With r2SCAN+rVV10, we obtain for lithium strontium antimonide (LiSrSb) (#62) (evaluated at temperature T = 300 K) a κ<sub>ph</sub> ∥ a of 3.3 W/m·K, a b-axis lattice thermal conductivity of 4.3 W/m·K and a phonon thermal conductivity parallel to c of 2.7 W/m·K.